c-Si, monovacancy neighboring a lithium interstitial defect (v_Si–Li_i), charge +1, spin 1, about C3v symmetry, nucleus: Si with 4 Si at 2.36 Å, 5.82 Å from the atom with the most spin, mean of 3 alike by r²SCAN on HSE06 geometries (remark: the isotropic part lacks core polarization) → isotropic ²⁹Si hyperfine coupling a -4.70 MHz, axial ²⁹Si hyperfine coupling b (A∥ = a + 2b) -0.88 MHz
zincblende SiGe, gold replacing silicon (Au_Si), an ordered alloy, charge +1, spin 1, about C1 symmetry, nucleus: Si with 4 Ge at 2.38 to 2.41 Å, 3.96 Å from the atom with the most spin, mean of 2 alike by HSE06 hybrid DFT (remark: the ground state is unsure; the isotropic part lacks core polarization) → isotropic ²⁹Si hyperfine coupling a -4.82 MHz, axial ²⁹Si hyperfine coupling b (A∥ = a + 2b) -2.20 MHz